Simulation summary

We ran optB88-vdW//rev-vdW-DF2 on the reaction Mo((CH3)3CN)2(N(CH3)2)2(g) + 2 NH3(g) → Mo(s) + 3 HN(CH3)2(g) + 3 CH3NCH2(g) (remark: this method missed its lab check, putting depositions too far uphill) and found that its reaction energy (electronic) is 4.66 eV, its free energy of reaction, ΔG_r, at 200 °C and a partial pressure of 1 bar for each gas is 2.03 eV, its free energy of reaction, ΔG_r, at 300 °C and a partial pressure of 1 bar for each gas is 1.53 eV and its free energy of reaction, ΔG_r, at 400 °C and a partial pressure of 1 bar for each gas is 1.04 eV.